Computed values

- low-density amorphous InGaZnO₄ (5.24 g/cm³), O atom (neighbours Ga at 1.81 Å (which has 4 O), Ga at 1.84 Å (4 O), Zn at 2.01 Å (4 O)), sample 8, generated by quenching, no defect introduced, smeared by 1 eV, energy axis anchored to the peak position measured for ZnO: r²SCAN with a full core hole (remark: not checked against measurements; a learned potential made the glass) peak cross-section of the O K-edge absorption (1st of 2 peaks) 1.35 Mb, peak cross-section of the O K-edge absorption (2nd of 2 peaks) 0.42 Mb